Simulation summary

1. beryllium telluride (F-43m): r²SCANh calculated lowest direct bandgap 4.57 eV, ρ 5.03 g cm⁻³; vs lab value: smallest direct gap 4.2 eV, density 5.09 g/cm³ (zincblende, calculated density)
2. Ba2GaGeN (P2_1/m): r2SCAN meta-GGA formation enthalpy -0.76 eV/atom
3. InPr2Pt2 (P4/mbm): r2SCAN meta-GGA (remark: 4f moments left out) net magnetization 0.00 μB/atom
4. MnS14Sn2Tm6 (P3), temperature: 300: HSE06 hybrid DFT τ_4ph⁻¹/τ_tot⁻¹ for heat-carrying phonons at T = 300 K (HSE06, Boltzmann equation) 14.0 %, cutoff MFP giving half of the total lattice thermal conductivity at 300 K by the BTE with the HSE06 hybrid functional 16.6 nm
5. Au2O7Se2 (Pba2): DD-r²SCANH with spin-orbit coupling DD-r²SCANH Eg(min. direct) − Eg(fundamental) 0.01 eV
6. GaNOZn (Pmc2_1): HSE06 hybrid DFT volume 11.8 Å^3/atom
7. Bi3SbTe6 (R-3m): r²SCAN+rVV10 phononic thermal conductivity κph parallel to the crystallographic a axis at 300 K from the BTE at the r2SCAN level 1.57 W/m·K, κ_lat,b (300 K, BTE, r2SCAN) 1.57 W/m·K, c-axis κ_lat at 300 K from first-principles Boltzmann transport (r²SCAN) 0.59 W/m·K, phonon mean-free-path at a normalised accumulated thermal conductivity of 0.5 at 300 K (Peierls–Boltzmann equation, r²SCAN) 32.3 nm, isotope-pure κph at T = 300 K, averaged over directions (BTE, r2SCAN) 1.25 W/m·K, four-phonon scattering rate of heat-carrying phonons normalized to their total rate at 300 K (Boltzmann equation, r2SCAN functional) 6.5 %; vs lab value: Bi1.5Sb0.5Te3 (alloy, R-3m): thermal conductivity 0.79 W/(m K) (single crystal, in the basal plane, 298 K, lattice part, p-type)
8. AlNOZn (Pmc2_1): HSE06+D3 formation enthalpy -1.62 eV/atom
9. Ag2SiP2 (I-42d): r2SCAN meta-GGA volume 18.3 Å^3/atom
10. AgSnF6 (P-1): DFT (PBEsol) ρ 4.66 g cm⁻³, energy above the convex hull of competing phases -28 meV/atom
11. CsPtTl4 (Pmma): G0W0@r²SCAN excited-electron lifetime at 2 eV from one-shot GW 6.77 fs, single-shot GW inelastic MFP of excited electrons at 2 eV 2.8 nm, single-shot GW inelastic MFP of excited electrons at 5 eV 0.9 nm, inelastic lifetime τ of 2 eV holes in the G0W0 approximation 7.3 fs, hole IMFP at 2 eV (G0W0) 1.5 nm
12. AgCuCdSnS4 (I-4), wavelength: 850, thickness: 800, diameter: 10, bias: 2.8, gap: HSE06, bands: hse06, hole mobility: 16: a device simulation on DFT inputs (remark: with an input set by hand) μh (photodiode) 16.0 cm2/V·s
13. AlCuSe4Sn (I-4): r²SCANh volume 25.2 Å^3/atom
14. CaS4Sc2 (Pnma): r2SCAN meta-GGA net magnetization 0.00 μB/atom
15. Bi2MnO6Sc (P-1): r2SCAN meta-GGA ρ 8.11 g cm⁻³, energy above the convex hull of competing phases 62 meV/atom, atomization energy per atom 4.96 eV/atom
16. antifluorite dilithium oxide: HSE06 hybrid DFT net magnetization 0.00 μB/atom
17. orthorhombic ZnSnN2 (Pna21): r2SCAN meta-GGA formation enthalpy -0.08 eV/atom
18. Ag2GeMnS4 (123) surface (I-4): r2SCAN meta-GGA (remark: may be polar) surface energy 0.55 J/m2
19. BaK2SnTe4 (I-42m): an optimally tuned hybrid with spin-orbit coupling calculated energy gap 1.96 eV
20. InNi3Sn2 (30-31) surface (P6/mmm), treated as non-magnetic: r2SCAN meta-GGA surface energy 1.26 J/m2
21. AsBrSr2 (R-3m): r²SCAN+rVV10 G-modulus 21 GPa, Young's modulus E 51 GPa
22. BT2 (C2), gap: HSE06, wavelength: 589, thickness: 500: r²SCAN+rVV10 with independent particles and HSE06's gap, at 589 nm refractive index at 589 nm (for photon energies below the direct gap) 2.23, birefringence Δn at 589 nm for a photon energy below the direct gap 0.010
23. Ga2S2Te (I4_1md): r2SCAN meta-GGA calculated lowest direct bandgap 2.61 eV
24. Si2Te (Cmcm): r²SCAN+D4 ρ 3.91 g cm⁻³, energy above the convex hull of competing phases 56 meV/atom, total density of states (TDOS) at EF 0.068 per eV per atom